Calculated properties

HISS gives a Sc_{Hf} center in polar orthorhombic hafnia (Pca21) (net spin 1 μB at charge 0 and 0 μB at charge -1) (remark: the same atoms are lower as another defect; such values missed their lab check) a free-to-bound emission linewidth at 0 K (electron capture in charge state 0) of 0.56 eV.